Simulation summary

We ran PBEsol on Sn2GeSi3P8 (Pm) and found that its atomic volume is 23.7 Å³ per atom.
When ZnCs2F4 (I4/mmm) (under 2 GPa pressure) is calculated with PBE, the theoretical lowest direct bandgap is 5.825 eV.
We ran r²SCAN on SnCd2Pb2Te5 (R3m) (ε_biax = +1.5% in the (0001) plane) and found that its atomic volume is 32.0 Å³ per atom.
We ran mBJ on Ba2SrTi3O9 (Amm2) (remark: doubtful) and found that its m_h* (harmonic average over directions) is 1.397 m0.
When PbCo4Fe2Si (R-3m) (ε_biax = -0.5% in the (0001) plane) is calculated with RPBE, the electronic DOS in a window of about ±0.2 eV centered on the Fermi energy is 0.639 states/eV per atom, the spin polarization around the Fermi energy is -28.93 % and the largest local magnetic moment (spin contribution) is 2.749 Bohr magnetons.
When In2AlGaMg2O8 (Pm) (+3% uniaxial strain along [001]) is calculated with PBE, the E_strain is 5.322 meV/atom and the uniaxial normal stress (compression negative) is 5.027 GPa.
We ran PBE on HfSi4C5 (P3m1) (remark: doubtful: it includes the strain energy of another functional's geometry) and found that its formation enthalpy is -0.15 eV atom⁻¹.
When alpha-gallia (R-3c) (+2.4% uniaxial deformation along [11-20]) is calculated with PET-OMAD-S (machine-learned potential), the E_strain is 4.718 meV/atom and the uniaxial normal stress (compression negative) is 6.509 GPa.
We ran SevenNet-0 (machine-learned potential) on VTiO4 (I-4m2) and found that its atomic volume is 11.6 Å³ per atom.
We ran PET-OMAD-S (machine-learned potential) on Al8Cu3Ir (C222) (ε_biax = -3% in the (010) plane) and found that its E_strain is 15.06 meV/atom and its mean in-plane stress σ_∥ (positive = tensile) is -5.978 GPa.
When zinc-blende SnGe is calculated with PBE, the bulk modulus B_0 is 45 GPa.
We ran MACE-MPA-0 (machine-learned potential) on ZrAl2CaO6 (P4/mmm) and found that its formation enthalpy is -3.03 eV atom⁻¹.
When Hf2MgO5 (Cmcm) is calculated with MACE-MPA-0 (machine-learned potential), the atomic volume is 13.6 Å³ per atom.
We ran SevenNet-l3i5 (machine-learned potential) on PbRu6Ge (P-6m2) and found that its atomic volume is 15.2 Å³ per atom.
We ran PBE on SnRuBa2O6 (P4/mmm) and found that its atomic volume is 13.9 Å³ per atom.
We ran MACE-MPA-0 (machine-learned potential) on W3Nb (Cmmm) (ε_biax = -1.5% in the (001) plane) and found that its E_strain is 12.26 meV/atom and its mean in-plane stress σ_∥ (positive = tensile) is -8.146 GPa.
When Al4TeSeP2 (Fmm2) is calculated with PBEsol, the formation enthalpy is -0.14 eV atom⁻¹.
When a sheet of InS (+1.6% uniaxial strain in its plane, at right angles to a shortest lattice vector) is calculated with PBE, the E_strain is 1.075 meV/atom and the 2D uniaxial stress σ (positive in tension) is 0.848 N/m.
When CsPbF3 (cesium lead trifluoride) (Pm-3m) (with the lattice vectors of CsCaF3) is calculated with HSE06@PBE, the theoretical lowest direct bandgap is 2.271 eV.
When 6H-carborundum (P63mc symmetry prior to optimization) is calculated with PET-OMat-S (machine-learned potential), the energy per atom referenced to the C2/m structure is -725.0 meV/atom.
We ran PBE on TiWO5 (I4mm) (at 6 GPa) and found that its atomic volume is 17.0 Å³ per atom.
We ran PBEsol+D3 on CuAu-type copper indium selenide and found that its theoretical energy band gap is 0.00 eV. Experimentally, CuInSe2 (chalcopyrite, I-42d) has a band gap of 1.04 eV (300 K).
When Cs4ClBr3 (Cmmm) (-1.5% biaxial strain in (001), no Poisson relaxation) is calculated with PBE, the E_strain is 2.063 meV/atom and the mean in-plane stress σ_∥ (positive = tensile) is -0.535 GPa.
We ran SevenNet-0 (machine-learned potential) on RuPt2CoSi4 (Pm) and found that its shear modulus (VRH average) is 44.53 GPa, its Hill-averaged Young's modulus is 121.5 GPa, its Poisson's ratio from the Hill-averaged bulk and shear moduli is 0.364, its longitudinal wave velocity of the polycrystalline aggregate is 4.606 km/s, its isotropic aggregate V_S is 2.127 km/s and its elastic Debye temperature θ_D is 296.2 K.